formula	symmetry	system	functional	remark	result
monoclinic HfO2	P2_1/c	substitutional Mg impurity at the Hf site adjacent to an O-site vacancy, charge -1, spin 1/2, on the O site with 3 Hf at a mean 2.08 Å, about C1 symmetry, nucleus: Hf with 6 O at 2.03 to 2.23 Å, with the most spin	HSE06	hardly checked against measurements for such a metal; the orbital term is left out, and may be large; the isotropic part lacks core polarization	Hf-177 isotropic HFCC 225 MHz; ¹⁷⁷Hf anisotropic hyperfine parameter b (A∥ = a + 2b) 14.9 MHz
dissociative electron attachment to gas-phase InH2(AsH3) yielding H⁻ and InH(AsH3)	-	-	ωB97M-V//ωB97X-D3(BJ)	not checked against measurements	thermodynamic threshold energy at 0 K 0.79 eV
lutetium-doped wurtzite Al0.83Sc0.17N (2.08% of cation sites)	-	cell and ions relaxed to zero stress, single Al39Sc8LuN48 SQS cell	HSE06	-	static dielectric constant perpendicular to c at fixed strain 8.60; clamped static relative permittivity along the c axis 10.88
clean AlN(10-10)	-	surface Al atom (bonded to 3 N, and to Cl of the adsorbate; level with the adsorbate-free surface's top heavy atom; Al-N 1.84 to 1.91 Å, Al-adsorbate Cl 2.29 Å; one of 2 alike) beside intact adsorbed HfCl4, 1.08 nm⁻² coverage	HSE06 ΔSCF on r2SCAN+rVV10 geometries	its lab check passed, but had no case like this; its calibration, in a metal, may not carry over	E_B(Al 2p3/2) (adsorbate-free surface E_vac = 0, calibrated to one experimental line) 78.70 eV
isolated neutral In–Te diatomic system	-	energetically lowest electronic state obtained	scalar-relativistic r2SCAN	-	HOMO level at 0.8 Å separation -2.95 eV; HOMO level at 0.9 Å separation -2.05 eV; HOMO level at 1 Å separation -2.29 eV; HOMO level at 1.1 Å separation -2.76 eV; HOMO level at 1.2 Å separation -3.24 eV; HOMO level at 1.3 Å separation -3.68 eV
scission of SiClF3* into SiClF2* and F* on the (011) face of IrSi terminated by Si (axes b < a < c)	-	-	rev-vdW-DF2	not checked against measurements	reaction energy for separately adsorbed reactants and products -1.44 eV
uncovered (111) face of copper	-	C atom (in CH3Cl2Si; bonded to 3 H and Si) of reacted SiMeCl3 (split into CH3Cl2Si (on Cu) and Cl (on Cu)), 1.14 nm⁻² coverage	RPBE ΔSCF on r2SCAN+rVV10 geometries	not checked against measurements; other products may be lower	core-level C 1s binding-energy shift (relative to C bonded to 3 H and Si in gaseous SiMeCl3, after adding the adsorbate-free surface's work function) -2.33 eV
P-doped Ge (Fd-3m, 3.4×10²⁰ cm⁻³, 0.781 at.% substitutional P)	-	neutral dopants in a periodic supercell, undoped r2SCAN lattice parameters, without SOC, CBM taken at L	LAK on r2SCAN geometries	not checked against measurements; the sampled k-points may miss some valleys	Fermi energy measured from the bottom of the conduction band in the dopant-free host with as many added electrons and a uniform neutralizing background 0.271 eV
gaseous SO2H2⁺	-	doublet, cation of: dihydridodioxosulfur	ωB97X-D3(BJ)	the ion is at best metastable	zero-point energy E_ZP 0.690 eV; lowest harmonic vibrational frequency 403 1/cm; highest vibrational frequency in the harmonic approximation 2502 1/cm
InGaZnO4 in the amorphous state	-	O atom (bonded to 2 In and 1 Zn; 3.65 Å from the defect) at an O vacancy (charge +2; the missing O was bonded to 2 In and 1 Zn; nearest metals Zn at 2.1 Å, In at 2.2 Å, In at 2.4 Å, Ga at 3.1 Å and Ga at 3.4 Å)	r2SCAN	not checked against measurements; a learned potential made the glass; without the cell's charged background, about 0.2 eV higher per unit of positive charge; with the core hole its sign may differ	O 1s binding energy shift without final-state effects, relative to the O average in the defect-free film -0.17 eV; initial-state O 1s core-level shift (CLS) from the same atom's binding energy in the pristine structure 0.24 eV
clean NiSi(010) surface (indexed in Pnma with b as the shortest axis)	-	N atom (bonded to 2 C and Si) of intact adsorbed SiH2(NMe2)2, 0.89 nm⁻² coverage	r2SCAN ΔSCF on r2SCAN+rVV10 geometries	not checked against measurements; the thin slab distorts; the surface is metastable, as it has a lower form	initial-state part of the N 1s shift (relative to N bonded to 2 C and Si in gaseous SiH2(NMe2)2, after adding the adsorbate-free surface's work function) 1.78 eV
MgO	Fm-3m	N on O's site, charge 0, spin 1/2, about D3d symmetry, nucleus: N with 6 Mg at 2.13 to 2.14 Å, part of the defect and with the most spin	HSE06	-	site-projected net spin of p character (PAW sphere) 0.504 electrons
otherwise clean Si0.25Ge0.75(001)-2×1, strained to the lattice of Si (−3.0%)	-	reaction Cl* + H* → HCl(g) (recombinative desorption) at neighbouring atoms of two dimers in one row (Si-Cl and Si-H), 2.36 nm² cell	transition-state theory on r2SCAN+rVV10	this method missed its lab check on barriers; a state with two lone dangling bonds may have a lower, spin-polarized form; one random arrangement of the alloy; the products lie above the transition state; the saddle may be that of another motion	decadic logarithm of the kinetic constant for passing over the barrier, k in s⁻¹, at 300 °C -5.9; decadic logarithm of the kinetic constant for passing over the barrier, k in s⁻¹, at 400 °C -2.9; decadic logarithm of the kinetic constant for passing over the barrier, k in s⁻¹, at 500 °C -0.6
gaseous YCl3(CO)	-	-	PBE0-D3(BJ)	-	molecular dipole moment 1.48 D; ε_HOMO -8.94 eV; calculated HOMO–LUMO gap 6.01 eV; E_ZPVE 26.1 kJ mol⁻¹; S°(298 K) 411 J/(mol K); harmonic frequency of the strongest IR band 375 1/cm
Si	-	substitutional Pt adjacent to a C interstitial, charge -1, spin 1/2, about Cs symmetry, nucleus: Pt with 5 Si at 2.35 to 2.51 Å, part of the defect, 3.47 Å from the atom with the most spin	DD-PBE0 on HSE06 geometries	-	net spin within the atom's Voronoi cell 0.004 electrons
slab model of the antipolar orthorhombic Pbca ZrO2 (100) surface (free-standing, 6 cation layers)	-	orientation given for a 10.1 × 5.3 × 5.1 Å bulk cell, each surface carrying 1 adsorbed HF per 27 Å²	r2SCAN on r2SCAN+rVV10 geometries	not checked against measurements	γ_surf (mean of both faces, relative to the crystal and free HF at 0 K) 0.50 J/m^2; E_form from bulk monoclinic P21/c and free molecular HF at 0 K 178.1 meV per cation; ΔE_bulk of the parent phase relative to the m-phase (P21/c) 39.8 meV per cation; average adsorption energy E_ads per HF molecule, referenced to the clean slab (negative if favourable) -2.307 eV